DFT results

When TiFeSb in F-43m is calculated with r2SCAN, the density ρ is 6.94 g/cc, the energy above the convex hull of competing phases is 22 meV atom⁻¹, the atomisation energy per atom is 4.32 eV atom⁻¹ and the D(E<sub>F</sub>) is 0.40 per eV per atom.

We ran r2SCAN on TaMn<sub>2</sub> Laves phase and found that its density ρ is 11.30 g/cc, its energy above the convex hull of competing phases is -3 meV atom⁻¹, its atomisation energy per atom is 4.87 eV atom⁻¹ and its D(E<sub>F</sub>) is 0.78 per eV per atom.

When Ti3AlN in Cmcm is calculated with LDA, the density ρ is 4.64 g/cc, the energy above the convex hull of competing phases is -14 meV atom⁻¹ and the D(E<sub>F</sub>) is 0.59 per eV per atom.

We ran r2SCAN on TiRhZn in P-3m1 and found that its density ρ is 8.43 g/cc, its energy above the convex hull of competing phases is 80 meV atom⁻¹, its atomisation energy per atom is 4.45 eV atom⁻¹ and its D(E<sub>F</sub>) is 0.39 per eV per atom.

When Mg<sub>9</sub>Cu<sub>4</sub> in I4/mmm is calculated with r2SCAN, the density ρ is 3.37 g/cc, the energy above the convex hull of competing phases is 64 meV atom⁻¹, the atomisation energy per atom is 2.41 eV atom⁻¹ and the D(E<sub>F</sub>) is 0.23 per eV per atom.

We ran r²SCAN+rVV10 on zinc-blende GeSi in F-43m and found that its density ρ is 3.95 g/cc, its energy above the convex hull of competing phases is 13 meV atom⁻¹ and its atomisation energy per atom is 4.43 eV atom⁻¹.

In the lab, SnSe (Pnma) shows a density of 6.179 g/cm³ (273 K). When β-SnSe in Cmcm is calculated with optB86b-vdW, the density ρ is 6.18 g/cc and the energy above the convex hull of competing phases is -82 meV atom⁻¹.

When Pr7Ni3 in P63mc is calculated with BEEF-vdW, the density ρ is 6.81 g/cc and the D(E<sub>F</sub>) is 1.21 per eV per atom.

We ran r2SCAN on Ba4Ag3In in Pmm2 and found that its density ρ is 5.45 g/cc, its energy above the convex hull of competing phases is 28 meV atom⁻¹, its atomisation energy per atom is 2.71 eV atom⁻¹ and its D(E<sub>F</sub>) is 0.62 per eV per atom.

When Ca<sub>4</sub>Bi<sub>6</sub>O<sub>13</sub> in Amm2 is calculated with r2SCAN, the density ρ is 7.19 g/cc, the energy above the convex hull of competing phases is 4 meV atom⁻¹ and the atomisation energy per atom is 4.55 eV atom⁻¹.

When Ni<sub>3</sub>Se<sub>8</sub> in R-3 is calculated with OFR2, the density ρ is 6.60 g/cc and the D(E<sub>F</sub>) is 0.54 per eV per atom.

We ran r²SCAN+rVV10 on Sr<sub>2</sub>PtGa in R3m and found that its density ρ is 5.49 g/cc, its energy above the convex hull of competing phases is 22 meV atom⁻¹, its atomisation energy per atom is 3.97 eV atom⁻¹ and its D(E<sub>F</sub>) is 0.85 per eV per atom.

We ran r2SCAN on Ti<sub>5</sub>VC<sub>6</sub> in C2/m and found that its density ρ is 5.07 g/cc, its energy above the convex hull of competing phases is 6 meV atom⁻¹, its atomisation energy per atom is 7.06 eV atom⁻¹ and its D(E<sub>F</sub>) is 0.22 per eV per atom.

We ran r2SCAN on Ho2Tl3 in P4/m and found that its density ρ is 11.84 g/cc, its energy above the convex hull of competing phases is 17 meV atom⁻¹ and its D(E<sub>F</sub>) is 0.48 per eV per atom.

In experiments on MoB4 (hexagonal), the density is 6.18 g/cm³ (theoretical density). We ran r²SCAN+rVV10 on MoB<sub>4</sub> (molybdenum tetraboride) in Immm and found that its density ρ is 5.46 g/cc, its energy above the convex hull of competing phases is 96 meV atom⁻¹, its atomisation energy per atom is 6.42 eV atom⁻¹ and its D(E<sub>F</sub>) is 0.07 per eV per atom.

We ran r²SCAN+rVV10 on Rb<sub>5</sub>As<sub>2</sub>Br<sub>2</sub> in Cmce and found that its density ρ is 3.65 g/cc, its energy above the convex hull of competing phases is 10 meV atom⁻¹ and its atomisation energy per atom is 2.64 eV atom⁻¹.

When RuCuGa<sub>2</sub> in Cmme is calculated with r2SCAN, the density ρ is 9.43 g/cc, the energy above the convex hull of competing phases is 45 meV atom⁻¹, the atomisation energy per atom is 4.25 eV atom⁻¹ and the D(E<sub>F</sub>) is 0.31 per eV per atom.

When CrGeSbO6 in P42nm is calculated with r²SCAN+U+rVV10, the density ρ is 6.19 g/cc and the energy above the convex hull of competing phases is -2 meV atom⁻¹.

When KCaAs in P4/nmm is calculated with r²SCAN+rVV10, the density ρ is 2.60 g/cc, the energy above the convex hull of competing phases is -60 meV atom⁻¹ and the atomisation energy per atom is 3.10 eV atom⁻¹.

When Ag<sub>2</sub>BeSiS<sub>4</sub> in I-4 is calculated with r²SCAN+rVV10, the density ρ is 4.19 g/cc, the energy above the convex hull of competing phases is -4 meV atom⁻¹ and the atomisation energy per atom is 4.08 eV atom⁻¹.

We ran r²SCAN+rVV10 on Si<sub>3</sub>As<sub>4</sub> in I-42m and found that its density ρ is 4.23 g/cc, its energy above the convex hull of competing phases is 53 meV atom⁻¹ and its atomisation energy per atom is 3.87 eV atom⁻¹.

We ran r2SCAN on Ba<sub>6</sub>Sc<sub>2</sub>Al<sub>4</sub>O<sub>15</sub> in P2/c and found that its density ρ is 5.19 g/cc, its energy above the convex hull of competing phases is -11 meV atom⁻¹ and its atomisation energy per atom is 6.18 eV atom⁻¹.

We ran r²SCAN+rVV10 on HfW<sub>17</sub>Se<sub>36</sub> in P-6m2 and found that its density ρ is 9.08 g/cc, its energy above the convex hull of competing phases is 32 meV atom⁻¹, its atomisation energy per atom is 5.20 eV atom⁻¹ and its D(E<sub>F</sub>) is 0.20 per eV per atom.

In experiments on BePo (F-43m), the density is 7.3 g/cm³ (sphalerite). We ran r²SCAN+rVV10 on zinc-blende BePo in F-43m and found that its density ρ is 7.22 g/cc, its energy above the convex hull of competing phases is -111 meV atom⁻¹ and its atomisation energy per atom is 3.28 eV atom⁻¹.